DFT results

DD-RSH-CAM gives interstitial Pt in zinc-blende CdS in F-43m a nearest-neighbor Pt-S distance (charge state +2) of 2.45 Å, a nearest-neighbor Pt-S distance (charge state +1) of 2.22 Å and a nearest-neighbor Pt-S distance (charge state 0) of 2.28 Å.